When ZrIr3B4 (space group P63/m) is calculated with r²SCAN, the interband ε2 at 3 eV is 18 and the interband ε2 at 5 eV is 12.
When TiNbSi (space group Pnma) is calculated with r²SCAN, the interband ε2 at 3 eV is 17 and the interband ε2 at 5 eV is 9.1.
When Ca3Rh (space group P63/m) is calculated with r²SCAN, the interband ε2 at 3 eV is 5.8 and the interband ε2 at 5 eV is 2.5.
We ran r²SCAN on Sc5AuGa2 (space group I4/mcm) and found that its interband ε2 at 3 eV is 8.6 and its interband ε2 at 5 eV is 6.6.
When Ni2CuGa (space group Pmmn) is calculated with r²SCAN, the interband ε2 at 3 eV is 9.4 and the interband ε2 at 5 eV is 6.9.
When Pd2Au3Bi4 (space group C2/m) is calculated with r²SCAN, the interband ε2 at 3 eV is 16 and the interband ε2 at 5 eV is 7.2.
We ran r²SCAN on Mg5Zr3 (space group P4/mmm) and found that its interband ε2 at 0.5 eV is 76, its interband ε2 at 0.75 eV is 64, its interband ε2 at 1 eV is 75, its interband ε2 at 1.25 eV is 74, its interband ε2 at 1.5 eV is 53 and its interband ε2 at 2 eV is 21.
When Hf2Ta2Rh (space group I4/mmm) is calculated with r²SCAN, the interband ε2 at 3 eV is 16 and the interband ε2 at 5 eV is 11.
When V4WMo4 (space group I4/mmm) is calculated with r²SCAN, the interband ε2 at 3 eV is 22 and the interband ε2 at 5 eV is 16.
When HfTi2Ni (space group P4/mmm) is calculated with r²SCAN, the interband ε2 at 3 eV is 16 and the interband ε2 at 5 eV is 8.6.
When Ba2Zn2Sn3 (space group Cmcm) is calculated with r²SCAN, the interband ε2 at 3 eV is 12 and the interband ε2 at 5 eV is 5.3.
When BaPdAuGaSn (space group P4/nmm) is calculated with r²SCAN, the interband ε2 at 3 eV is 6.1 and the interband ε2 at 5 eV is 6.1.
When Ba2IrAgN (space group P4/mmm) is calculated with r²SCAN+rVV10, the interband ε2 at 3 eV is 8.2 and the interband ε2 at 5 eV is 4.3.
We ran r²SCAN on ThFe2Si2 (space group I4/mmm) and found that its interband ε2 at 0.5 eV is 48, its interband ε2 at 0.75 eV is 40, its interband ε2 at 1 eV is 32, its interband ε2 at 1.25 eV is 27, its interband ε2 at 1.5 eV is 23 and its interband ε2 at 2 eV is 17.
When La2Pd6Si3 (space group P-62m) is calculated with r²SCAN, the interband ε2 at 3 eV is 12 and the interband ε2 at 5 eV is 7.0.
We ran r²SCAN on Sc2Mg2Zn15 (space group R-3m) and found that its interband ε2 at 0.5 eV is 106, its interband ε2 at 0.75 eV is 58, its interband ε2 at 1 eV is 37, its interband ε2 at 1.25 eV is 33, its interband ε2 at 1.5 eV is 31 and its interband ε2 at 2 eV is 33.
We ran r²SCAN+rVV10 on Ba2TiSe3S (space group Immm) and found that its interband ε2 at 3 eV is 2.9 and its interband ε2 at 5 eV is 8.6.
We ran r²SCAN on CaAuIn (space group P-62m) and found that its interband ε2 at 0.5 eV is 61, its interband ε2 at 0.75 eV is 45, its interband ε2 at 1 eV is 36, its interband ε2 at 1.25 eV is 22, its interband ε2 at 1.5 eV is 22 and its interband ε2 at 2 eV is 17.
When CaMg5 (space group F-43m) is calculated with r²SCAN, the interband ε2 at 3 eV is 2.7 and the interband ε2 at 5 eV is 1.7.
When Ca3Mg4Sn4 (space group Immm) is calculated with r²SCAN, the interband ε2 at 3 eV is 20 and the interband ε2 at 5 eV is 5.1.
We ran r²SCAN on SrTa2Nb2O6 (space group P4/mmm) and found that its interband ε2 at 0.5 eV is 5.5, its interband ε2 at 0.75 eV is 5.5, its interband ε2 at 1 eV is 4.4, its interband ε2 at 1.25 eV is 7.2, its interband ε2 at 1.5 eV is 8.0 and its interband ε2 at 2 eV is 7.9.
When TiV8 (space group I4/mmm) is calculated with r²SCAN, the interband ε2 at 3 eV is 21 and the interband ε2 at 5 eV is 9.7.
When MgGa (space group P4/mmm) is calculated with r²SCAN, the interband ε2 at 0.5 eV is 15, the interband ε2 at 0.75 eV is 5.9, the interband ε2 at 1 eV is 28, the interband ε2 at 1.25 eV is 28, the interband ε2 at 1.5 eV is 11 and the interband ε2 at 2 eV is 15.
When Zr2TiPtN (space group P4/mmm) is calculated with r²SCAN, the interband ε2 at 0.5 eV is 37, the interband ε2 at 0.75 eV is 27, the interband ε2 at 1 eV is 27, the interband ε2 at 1.25 eV is 27, the interband ε2 at 1.5 eV is 25 and the interband ε2 at 2 eV is 17.
When La3Pt4Zn2 (space group C2/m) is calculated with r²SCAN, the interband ε2 at 0.5 eV is 62, the interband ε2 at 0.75 eV is 44, the interband ε2 at 1 eV is 33, the interband ε2 at 1.25 eV is 27, the interband ε2 at 1.5 eV is 22 and the interband ε2 at 2 eV is 13.
We ran r²SCAN on La2Ir4CuSn3 (space group P-4m2) and found that its interband ε2 at 0.5 eV is 55, its interband ε2 at 0.75 eV is 34, its interband ε2 at 1 eV is 24, its interband ε2 at 1.25 eV is 31, its interband ε2 at 1.5 eV is 28 and its interband ε2 at 2 eV is 17.
We ran r²SCAN on Pd3PtAg2 (space group P21/m) and found that its interband ε2 at 3 eV is 9.8 and its interband ε2 at 5 eV is 5.0.
When Sr2Ag4Zn3In (space group P-4m2) is calculated with r²SCAN, the interband ε2 at 0.5 eV is 85, the interband ε2 at 0.75 eV is 55, the interband ε2 at 1 eV is 37, the interband ε2 at 1.25 eV is 30, the interband ε2 at 1.5 eV is 20 and the interband ε2 at 2 eV is 9.0.
When Ti3PtN (space group Imma) is calculated with r²SCAN, the interband ε2 at 3 eV is 16 and the interband ε2 at 5 eV is 10.
When Sc12Ni5In (space group Immm) is calculated with r²SCAN, the interband ε2 at 0.5 eV is 52, the interband ε2 at 0.75 eV is 40, the interband ε2 at 1 eV is 42, the interband ε2 at 1.25 eV is 32, the interband ε2 at 1.5 eV is 26 and the interband ε2 at 2 eV is 17.
When Sc12Ni6Bi (space group Im-3) is calculated with r²SCAN, the interband ε2 at 0.5 eV is 28, the interband ε2 at 0.75 eV is 50, the interband ε2 at 1 eV is 36, the interband ε2 at 1.25 eV is 34, the interband ε2 at 1.5 eV is 21 and the interband ε2 at 2 eV is 23.
When CaLaRh4 (space group F-43m) is calculated with r²SCAN, the interband ε2 at 0.5 eV is 48, the interband ε2 at 0.75 eV is 56, the interband ε2 at 1 eV is 63, the interband ε2 at 1.25 eV is 54, the interband ε2 at 1.5 eV is 40 and the interband ε2 at 2 eV is 17.